Calculated properties

| Formula | Symmetry | System | Method | Result |
|---|---|---|---|---|
| tetragonal Al3MoRu2 | P4/mmm | - | SevenNet-0 (machine-learned potential) | Voigt–Reuss–Hill shear modulus 43.80 GPa; isotropic Young's modulus in the Voigt–Reuss–Hill (VRH) scheme 121.2 GPa; C11 219.9 GPa; C12 157.3 GPa; C13 159.8 GPa; C33 179.8 GPa |
| trigonal VCrMo2C2N2 | P-3m1 | - | MACE-MPA-0 (machine-learned potential) | Voigt–Reuss–Hill shear modulus 172.1 GPa; isotropic Young's modulus in the Voigt–Reuss–Hill (VRH) scheme 450.2 GPa; C11 594.2 GPa; C12 261.9 GPa; C13 263.3 GPa; C33 779.9 GPa |
| monoclinic Cu2HgGeSeS2Te | Cm | with the lattice vectors of Cu2HgSiSeS2Te | PET-OMAD-S (machine-learned potential) | Voigt–Reuss–Hill shear modulus 20.63 GPa; isotropic Young's modulus in the Voigt–Reuss–Hill (VRH) scheme 56.37 GPa; Poisson's ratio (Hill) 0.366; aggregate compressional wave velocity VP 3.893 km/s; transverse wave speed cT in a polycrystalline solid 1.788 km/s; Debye temperature ΘD from the average sound velocity 215.4 K |
| cubic Ag3TeSe4 | Pm-3m | ordered, space group C2/m, 50% unlike pairs | PET-OMAD-S (machine-learned potential) | Voigt–Reuss–Hill shear modulus 15.92 GPa; isotropic Young's modulus in the Voigt–Reuss–Hill (VRH) scheme 44.89 GPa; frequency of the highest optical mode at Γ in the computed cell 163.4 cm^-1; E_rel (reference: C2/m ordering, 42% unlike pairs) 19.13 meV/atom; Poisson's ratio (Hill) 0.410 |
| hexagonal Cs2AgAuSe2 | P-6m2 | - | DFT (r2SCAN) | Voigt–Reuss–Hill shear modulus 14.82 GPa; isotropic Young's modulus in the Voigt–Reuss–Hill (VRH) scheme 38.62 GPa; C11 67.09 GPa; C12 41.08 GPa; C13 13.66 GPa; C33 42.37 GPa |
| tetragonal Nb2WGe2 | P4/mbm | - | PET-OMat-S (machine-learned potential) | Voigt–Reuss–Hill shear modulus 82.56 GPa; isotropic Young's modulus in the Voigt–Reuss–Hill (VRH) scheme 215.8 GPa; C11 285.7 GPa; C12 161.3 GPa; C13 138.4 GPa; C33 241.9 GPa |
| RbKMgSnTe4 | P4222 | - | MACE-MPA-0 (machine-learned potential) | Voigt–Reuss–Hill shear modulus 8.04 GPa; isotropic Young's modulus in the Voigt–Reuss–Hill (VRH) scheme 21.00 GPa; frequency of the highest optical mode at Γ in the computed cell 216.4 cm^-1; energy relative to the ordered I222 structure 67.74 meV/atom; Poisson's ratio (Hill) 0.307; aggregate compressional wave velocity VP 2.538 km/s |
| orthorhombic MgHg2Te3 | Imm2 | - | PET-MAD-S 1.6 (machine-learned potential) | Voigt–Reuss–Hill shear modulus 10.98 GPa; isotropic Young's modulus in the Voigt–Reuss–Hill (VRH) scheme 30.05 GPa; Poisson's ratio (Hill) 0.369; aggregate compressional wave velocity VP 2.875 km/s; transverse wave speed cT in a polycrystalline solid 1.309 km/s; Debye temperature ΘD from the average sound velocity 134.4 K |